## RuCo₂Si₆ (Immm, no. 71)
DFT-PBE results
heat of formation: -0.39 eV atom⁻¹

## SrNb2O6 (P4/mmm), +2.25% biaxial strain in the (001) plane, other dimensions held
DFT-PBEsol results
remark: without LO-TO splitting
highest Γ-point phonon frequency: 828 cm^-1

## WNbS₃Se, ultrathin sheet
DFT-PBEsol results
remark: doubtful
work function Φ: 5.91 eV

## ZrSi₅N₈ (I4̄, no. 82)
GFN1-xTB (tight binding) results
V/N: 11.0 Å^3/atom

## SnGeSi₂O₈ (P3, no. 143)
DFT-PBE results
CBM effective mass: 0.56 mₑ

## CdMgBr₄, ultrathin sheet
DFT (LDA) results
electron affinity χ: 3.82 eV

## Nb₂TaSrO₆ (Amm2, no. 38)
DFT (LDA) results
heat of formation: -2.72 eV atom⁻¹

## VNbTaZrC₄ (R3m, no. 160), biaxially strained by +3% in the (0001) plane
DFT-PBEsol results
a-axis length: 3.227 angstrom
unit-cell edge length c: 29.92 angstrom
density: 8.570 g cm⁻³
average nearest-neighbor distance ⟨dNN⟩: 2.221 angstrom
minimum first-shell coordination distance d_min of Zr: 2.294 angstrom
maximum first-shell bond length around zirconium: 2.332 angstrom

## CaBaAsI (Pmm2, no. 25)
PET-OMAD-S (machine-learned potential) results
V/N: 46.4 Å^3/atom

## rubidium bromide (Fm3̄m, no. 225), lattice fixed to that of RbI
GW (G0W0 from PBE) results
calculated band gap Eg: 6.57 eV
experimental value: unstrained RbBr (rock salt, Fm-3m): band gap = 7.2 eV (mostly low-temperature values)

## SnZrS₄ (P2/m, no. 10), -2% [001] uniaxial strain
PBE+D3(BJ) results
maximum first-shell bond length around sulfur: 2.622 angstrom
⟨ε⊥⟩: 0.765 %

## CoNi4Si10 (R-3m)
DFT-r2SCAN results
heat of formation: -0.38 eV atom⁻¹